First-principles data

r2SCAN with HSE06 band edges gives a native sulfur interstitial (S(i)) in InS6Sc3 (space group R3, rhombohedral) (remark: further charges may be stable) an ε(0/2-) − Ev of 2.16 eV and an Ec − ε(0/2-) of 0.24 eV.